## free-standing (100) slab of antipolar orthorhombic (Pbca) Hf₀.₅Zr₀.₅O₂ with 6 cation layers, cations ordered in alternating Hf and Zr planes, 3 H₂O added to each face of the 27 Å² surface cell, Miller indices for a 10.0 × 5.2 × 5.1 Å cell
HSE06 on r2SCAN+rVV10 geometries results
remark: this method missed its lab check; some molecules are loosely bound and turn easily; sensitive to the arrangement of H; the k-mesh can miss a band edge
ionisation energy from the bulk band edge (mean of both faces): 7.32 eV

## a free-standing (110) film of 8 cation layers cut from tetragonal (P42/nmc) HfO2, indexed on a 3.6 × 3.6 × 5.2 Å cell, bare
HSE06 on r2SCAN+rVV10 geometries results
remark: this method missed its lab check; it may have no barrier to the lower form; only metastable; the k-mesh can miss a band edge
ionization energy from the bulk VBM at the surface with the higher vacuum level: 8.94 eV
IE from the bulk valence band edge (lower-E_vac face): 8.85 eV